DFT results

[GGA-PBEsol] TiVGe2Si2 (space group F222), +1.12% shear strain between [001] and [100]: density of states within about 0.2 eV of the Fermi level = 0.354 states/eV per atom, energy relative to the unstrained cell = 0.647 meV/atom, shear stress = 1.301 GPa
[DFT-LDA] TiSi (space group Cmmm), -0.8% uniaxial strain along [001]: density of states within about 0.2 eV of the Fermi level = 0.550 states/eV per atom, energy relative to the unstrained cell = 0.450 meV/atom, uniaxial stress, positive in tension = -1.359 GPa
[GGA-PBEsol] Heusler AlFe2Mn (remark: not the ground state; doubtful): density of states within about 0.2 eV of the Fermi level = 0.450 states/eV per atom, spin polarisation near the Fermi level = 82.87 %
[GGA-PBEsol] Ag2LaNdO4 (space group I-4m2) (remark: doubtful): density of states within about 0.2 eV of the Fermi level = 0.287 states/eV per atom, spin polarisation near the Fermi level = 86.54 %
[LAK] cubic GeSn (space group F-43m, #216), (110) in-plane biaxial strain of -0.5%: density of states within about 0.2 eV of the Fermi level = 0.008 states/eV per atom
[PW91] cubic CuNiPdSn (space group F-43m, #216), using the CuPdNiGa cell parameters: density of states within about 0.2 eV of the Fermi level = 0.431 states/eV per atom, mean Fermi velocity = 7.830 10⁵ m/s, largest spin moment on one atom = 0.000 μB
[DFT-LDA] CuSn (space group P6/mmm), -1.2% biaxial strain in the (0001) plane: density of states within about 0.2 eV of the Fermi level = 0.387 states/eV per atom, energy relative to the unstrained cell = 2.788 meV/atom, mean in-plane stress, positive in tension = -1.793 GPa
[RPBE] orthorhombic Si4TaTi3 (space group Pmmm, #47), at p = 4.5 GPa: density of states within about 0.2 eV of the Fermi level = 0.569 states/eV per atom
[r2SCAN meta-GGA] monoclinic Co4HfSi4Zr (space group C2/m, #12): density of states within about 0.2 eV of the Fermi level = 0.441 states/eV per atom
[GGA-PBE] tetragonal CaCdO2 (space group P4/mmm, #123), using the CaCuO2 cell parameters (remark: doubtful: the k-mesh, or the interpolation on it, may be too coarse): density of states within about 0.2 eV of the Fermi level = 0.144 states/eV per atom
[GGA-PBE] rhombohedral Hf2N5Ti3 (space group R-3m, #166), +1% [11-20] uniaxial strain, lateral dimensions fixed: density of states within about 0.2 eV of the Fermi level = 0.399 states/eV per atom, energy relative to the unstrained cell = 1.452 meV/atom, uniaxial stress, positive in tension = 4.619 GPa
[GGA-PBEsol] rhombohedral CN4V5 (space group R-3m, #166), (11-20) in-plane biaxial strain of +1%: density of states within about 0.2 eV of the Fermi level = 0.741 states/eV per atom, energy relative to the unstrained cell = 3.423 meV/atom, mean in-plane stress, positive in tension = 6.257 GPa